{"formula": "Mn-Co-Ni compound MnCo3Ni6", "sg": "P2_1/m, monoclinic", "xc": "PET-OMat-S (machine-learned potential)", "shear modulus (Hill average) [GPa]": 87.13, "Young's modulus (Hill average) [GPa]": 225.4, "highest zone-centre vibration of the computed cell [cm⁻¹]": 293.2, "Poisson's ratio (Hill average)": 0.293, "longitudinal speed of sound in a polycrystal [km/s]": 5.830, "transverse speed of sound in a polycrystal [km/s]": 3.152}